Calculated properties

At the HSE06 ΔSCF on r2SCAN+rVV10 geometries level, a surface Hf atom (bonded to 6 O, and to O of the adsorbate; 3.0 Å below the adsorbate-free surface's top heavy atom) beside intact adsorbed SO2 on amorphous HfO2 with 6.7 OH per nm² (coverage 0.84 per nm²) (remark: its lab check passed, but had no case like this; one small patch, and a learned potential made the glass; less sure for a transition metal in a compound) shows a core-level Hf 4f7/2 binding-energy shift (relative to the substrate's own line) of 0.43 eV.